r²SCAN ΔSCF on r²SCAN+rVV10 geometries run on clean (111) surface of Cu2O, F atom (in C2F3O2; bonded to C; one of 3 alike) of reacted CF3COOH (split into C2F3O2 (on Cu) and H (on O)), at a coverage of 0.81/nm² (remark: not checked against measurements; another termination may be more stable; the surface is metastable, as it has a lower form; includes a rearrangement of the slab; other products may be lower; less sure, as electrons probably drifted into a level that the hole pulls down) finished: F 1s binding energy shift relative to F bonded to C in gas-phase CF3COOH = -1.74 eV, final-state contribution to the F 1s core-level shift relative to F bonded to C in gas-phase CF3COOH = -1.15 eV
HSE06 ΔSCF on r²SCAN+rVV10 geometries run on bare wurtzite ZnO(10-10), F atom (in F5W; bonded to W; F-W 1.87 Å) of the adsorbed product of the step WF6 → WF5* + F*, coverage 0.75 per nm² (remark: not checked against measurements; the product may have lower forms; less sure, as electrons probably drifted into a level that the hole pulls down) finished: F 1s binding energy shift relative to F bonded to W in gas-phase WF6 = -3.00 eV
HSE06 ΔSCF on r²SCAN+rVV10 geometries run on bare β-Ga2O3 (010) surface, F atom (in F5W; bonded to W, and to Ga of the surface; F-W 2.06 Å, F-surface Ga 1.90 Å) of reacted WF6 (split into F5W (on Ga and O) and F (on Ga)), at a coverage of 0.73/nm² (remark: not checked against measurements; the surface is metastable, as it has a lower form; other products may be lower) finished: F 1s binding energy shift relative to F bonded to W in gas-phase WF6 = -2.13 eV
PBEsol ΔSCF on r²SCAN+rVV10 geometries run on amorphous HfO2 with 6.7 OH groups/nm², F atom (bonded to C, and to Hf of the surface) of intact adsorbed CH2F2, at a coverage of 0.84/nm² (remark: not checked against measurements; one small patch, and a learned potential made the glass) finished: F 1s binding energy shift relative to F bonded to C in gas-phase CH2F2 = -1.17 eV